Simulation summary

Crystal; System; Functional; Remark; Shortest bond length Zn-O [Å]; Longest bond length Zn-O [Å]
hydroxyl-covered wurtzite-type ZnO(0001) bearing 5.6 bridge-bonded OH groups per square nanometer; "surface Zn atom (bonded to 4 O; 1.3 Å below the adsorbate-free surface's top heavy atom) beside the adsorbed product of the step OH* + H2O2 → OOH* + H2O, coverage 0.92 per nm²"; r2SCAN+rVV10; "the slab has an unscreened polarization field; the product may have lower forms"; 1.95; 2.09